DFT results

Q: What does HSE give for β-diarsenic tritelluride?
A: The theoretical band gap is 0.41 eV.
As measured, As2Te3 (C2/m) has a band gap of 1.0 eV (298 K).

Task: estimate the r²SCAN result for monoclinic Bi1 O8 Sb1 V2 (space group C2, monoclinic).
Answer: shear modulus 19 GPa and Young's modulus 43 GPa

Q: What does r2SCAN, for the best-conducting or the mean polarisation give for trigonal calcium aluminum zirconium nitride CaAlZr₆N₈ (space group P3m1, trigonal)?
A: The energy of the lowest plasmon for the best-conducting or the mean polarisation is 2.58 eV.

Task: estimate the r²SCAN result for Ti3B4C (space group R-3m).
Answer: shear modulus 247 GPa and Young's modulus 562 GPa